Simulation summary

Formula  Space group  Case  Theory  Remark  Result
the aqueous cleavage of the Ge-Si bond of Ge(SiH3)(OH)2-SiH3 (a cluster model of SiGe) by HF with H3O⁺  -  3 further explicit waters, etchant at 1 mol/L, its parts already together, associative path  LC-ωPBE-D3(BJ)/SMD//B3LYP-D4  this method missed its lab check; the change with temperature is unreliable; ωB97M-V's barriers for Ge and SiGe are far above those from measured etch rates  log10 of the Eyring rate per bond in s⁻¹ (80 °C, 1 mol/L of preassociated etchant) -14.6
Si vacancy near the interface of SiO2 on Si(001) under 1.5% biaxial tension  -  d = 2.1 Å into Si from interface 1, 4 bonded Si neighbours  HSE06  one site in one model; the defect moves or rebonds away from this site; includes a wider rearrangement of the stack; this method missed its lab check  effective correlation energy U (charge +1) -0.14 eV
LuPd₂Si₂  I4/mmm, No. 139  r2SCAN-relaxed structure  LAK + Boltzmann transport with a constant mean free path  the same calculation in r2SCAN missed its lab check  apparent carrier density from the size of the mean Hall coefficient at 295 K 10.5 ×10²² cm⁻³; Hall mobility at 295 K per nm of mean free path 0.537 cm²/(V s)
amorphous sp²-bonded BN  -  one N2 molecule, at one cell's bottleneck, in a ring of 8 B and 8 N atoms, centred 2.1 Å from the nearest atom of the undisturbed glass, closest contact N to B 1.97 Å  rev-vdW-DF2 on r²SCAN+rVV10 geometries  not checked against measurements; the glass is a bond-switching model; for the intact gas, which may also react with the glass  barrier to permeation (highest point of the easiest path through the glass, relative to the free gas) 1.65 eV; barrier to diffusion (highest point of the easiest path through the glass, relative to the lowest site) 1.55 eV
amorphous In-Zn oxide (In:Zn = 1:2)  -  In atom (neighbours O at 2.05, 2.05, 2.14, 2.19 and 2.35 Å; nearest metal Zn at 2.84 Å; 4.97 Å from the defect) at an O vacancy holding one H (charge 0; as H on metal; the missing O was bonded to 1 In and 3 Zn; nearest metals In at 1.9 Å, Zn at 1.9 Å, In at 2.4 Å, In at 2.6 Å and Zn at 3.2 Å)  HSE06 on r²SCAN geometries  a learned potential made the glass; it may ionize in a larger cell; this form is never the stable one in HSE06  net s spin on the atom (in its PAW sphere) 0.001 electrons; net p spin on the atom (in its PAW sphere) 0.001 electrons; net d spin on the atom (in its PAW sphere) 0.000 electrons
Ge(100)(2×1) with two H atoms per dimer (one on each Ge)  -  etch step (*Ge)2(*GeH)GeF + HF(g) + H2O(g) → (*Ge)(*GeH)GeF2 + *GeH + H2O(g) (HF breaking the Ge-Ge back bond, with H2O as the proton's relay), computational cell spanning 1.28 nm² in the surface plane  HSE06-D3(BJ)//r²SCAN+rVV10  r2SCAN+rVV10 missed its lab check on barriers  activation barrier (from the adsorbed state) 1.85 eV; transition-state energy (relative to the separated reactants) 0.87 eV; reverse barrier (from the adsorbed products) 1.09 eV
interstitially incorporated Al in amorphous Nb₂O₅  -  charge state +3, EF at midgap, averaged over the lowest-energy site of each cell  PBEsol on r²SCAN geometries  not checked against measurements; a learned potential made the glass  solution energy (against bulk Al) -6.10 eV; solution energy (against a free Al atom) -9.91 eV
am-SiO₂ with a surface OH concentration of 4.1 per nm²  -  Ti atom (bonded to 4 F, and to 2 O of the surface) of intact adsorbed TiF4, surface concentration Γ = 0.69 nm⁻²  HSE06 ΔSCF on r²SCAN+rVV10 geometries  not checked against measurements; one small patch, and a learned potential made the glass; the surface is metastable, as it has a lower form; less sure, as electrons probably drifted into a level that the hole pulls down; less sure for a transition metal in a compound  core-level Ti 2p3/2 binding-energy shift (relative to Ti bonded to 4 F in gaseous TiF4) -1.78 eV
single Fe atom on freestanding 1H-MoTe₂ monolayer with an Te divacancy formed by removing the top and bottom Te atoms of one column  -  adatom binding site, substrate supercell of 61 atoms  r²SCAN+rVV10  -  highest filled level relative to the vacuum (on the atom's side) -4.65 eV; lowest empty level relative to the vacuum (on the atom's side) -4.05 eV
the gas-phase ion-pair formation e⁻ + SnH(NH2) → SnH⁺ + NH2⁻ + e⁻  -  -  r²SCAN-D4//ωB97X-D3(BJ)  not checked against measurements  thermochemical threshold energy at 0 K 10.01 eV
single N-for-O substitution in an amorphous InGaZnO₄ model obtained by cooling at 3 K ps⁻¹  -  -  DD-PBE0  a learned potential made the glass; not checked against measurements, and a related check on crystals missed  standard deviation over sites of the transition level (+1/-1) 0.21 eV; standard deviation over sites of the transition level above valence band (+1/-1) 0.21 eV
GaN (wurtzite), Li content 12.5% and Ti content 25% of cation sites  -  zero stress, one Ga₃₀Ti₁₂Li₆N₄₈ special quasirandom structure (SQS)  LDA  not checked against measurements  longitudinal sound speed along c at open circuit 6.78 km/s
GaP  F-43m  Ti on Ga's site at the antiphase boundary on (110), after sliding sideways from the ideal structure, charge +1  PBEsol on rescaled r²SCAN geometries (VASP)  not checked against measurements  segregation energy (on the site nearest the fault plane, negative if bound) 0.648 eV; segregation energy (on the lowest site near the fault, negative if bound) -0.072 eV
P_Ni defect 1.4 Å beneath the Al-terminated (100) surface of NiAl  -  -  rev-vdW-DF2  this method missed its lab check on pure metals; the clean slab may be magnetic; metastable, as the impurity lies over 1 eV lower away from the site  substitution energy (P taken from gaseous PH3 minus 3/2 H2, Ni returned to ferromagnetic solid Ni) 1.43 eV
amorphous SiCN:H with a hydrogen content of 21 at.% (simulation cell Si₄₆N₃₂C₂₆H₂₈)  -  reaction Si-C + H2O → Si-OH + H-C of one molecule with one Si-C bond, one bond chosen as representative, 1.9 Å long, coordination 2 N + 2 C at the attacked Si and 2 H + 2 Si at the leaving C, angles to the bond at that C 107°, 110°, 112°  transition-state theory on r²SCAN+rVV10  not checked against measurements; the glass is a bond-switching model; other bonds change too; this glass's gap and easiest reactions may be those of defects; no tunnelling or back reaction  log10 of the rate per bond in s⁻¹ (in equilibrium with the gas at 1 bar, 400 °C) -12.8; log10 of the rate per bond in s⁻¹ (in equilibrium with the gas at 1 bar, 900 °C) -5.3
β-Si₃N₄(0001) with NH₂ at 6.0 × 10¹⁴ cm⁻² and NH at 6.0 × 10¹⁴ cm⁻²  -  reaction N-SiH2(NEt2)* + N → N-SiH(NEt2)* + NH (hydrogen abstraction by a radical; following N-H* + SiH2(NEt2)2 → N-SiH2(NEt2)* + HNEt2; the grafted Si is bonded to one NH of the surface), calculated in a cell of 1.50 square nanometers  transition-state theory on rev-vdW-DF2//r²SCAN+rVV10  not checked against measurements; the products lie above the transition state  log10 of the rate constant of crossing the barrier in s⁻¹ (from the adsorbed state, 100 °C) 11.3; log10 of the rate constant of crossing the barrier in s⁻¹ (from the adsorbed state, 200 °C) 11.6; log10 of the rate constant of crossing the barrier in s⁻¹ (from the adsorbed state, 300 °C) 11.7
pristine W(110) against a methylated amorphous SiO₂ model of SiOCH bearing 2.8 Si-CH₃ and 1.4 OH groups per nm²  -  initial uptake of tricarbonyl(2,3-dimethylbutadiene)ruthenium with no inhibitor, under 10 Pa of precursor  transition-state theory on r²SCAN+rVV10 (no better than guessing on published processes)  this method missed its lab check on sticking probabilities; first steps on ideal surfaces, not a film's selectivity; one patch of a glass that a learned potential made; the slab may have a lower form; this approach missed its lab check on selectivity; uptake on SiOCH may be too low; uptake on W(110) may be too high  log10 of the uptake rate on W(110) over that on SiOCH (150 °C) 13.3
amorphous Al2O3 with 7.2 OH per nm²  -  reaction O-[C3H9Si]* + GaMe3 → O-GaMe2* + [C3H9Si]Me (GaMe3 = trimethylgallium) at a full inhibitor layer of (dimethylamino)trimethylsilane (bound by SiMe3(NMe2) + H* → SiC3H9* + C2H7N; 2.7 per nm²), less one molecule per cell,, 1.11 nm² cell  optB88-vdW//r²SCAN+rVV10  not checked against measurements; an unconfirmed saddle; one patch of a glass that a learned potential made; the slab has a lower form  transition-state energy (relative to the separated reactants) 0.94 eV; activation barrier (from the adsorbed state) 2.26 eV
hexagonal wurtzite AlN with a cation-site Si fraction of 8.33% and an anion-site C fraction of 8.33%  -  zero stress, one Al₄₄Si₄C₄N₄₄ special quasirandom structure (SQS)  r²SCAN+rVV10  -  mean Born effective charge of C (perpendicular to c) -2.58 e; mean Born effective charge of C (along c) -2.71 e
H atom loss from gaseous BH(AsH₃) to form B(AsH₃)  -  -  B2GP-PLYP-D3(BJ)//ωB97X-D3(BJ)  not checked against measurements; a ground state's spin is unsure; a species has a lower, rearranged form; the neutral has a lower form  bond dissociation energy at 0 K 3.58 eV
Zn at the Σ11 (113)[1-10] symmetric tilt grain boundary in fcc Cu  -  one solute atom per 0.85 nm²  PBEsol  the same calculation in r2SCAN missed its lab check  segregation energy from a substitutional site in bulk Cu (negative if bound) (most stable site) -0.09 eV
gas-phase dissociative ionization e⁻ + InMe2F → InMeF + CH3⁺ + 2 e⁻  -  -  r²SCAN-D4//ωB97X-D3(BJ)  not checked against measurements  thermochemical threshold energy at 0 K 12.52 eV
bilayer of H-WSTe (Te-W-S from the bottom) on WSe2 with its upper layer shifted 7/12 of the cell's long diagonal from AbA AcA stacking  -  sites lettered from the bottom, anions in capitals, strained to a common lattice, AbA BaB is at 1/3  r²SCAN+rVV10  not checked against measurements  energy relative to AbA BaB stacking 34.93 meV per unit cell; interlayer spacing between the facing atomic planes 3.648 Å; electrostatic potential step (vacuum above minus below) -1367.6 mV
fragmentation of gaseous FeO(OH)₂⁺ to Fe(OH)₂⁺ and a neutral O atom  -  -  ωB97M-V//ωB97X-D3(BJ)  not checked against measurements; the double hybrid and the other functionals disagree; a ground state's spin is unsure; spin-contaminated  dissociation energy at 0 K 1.46 eV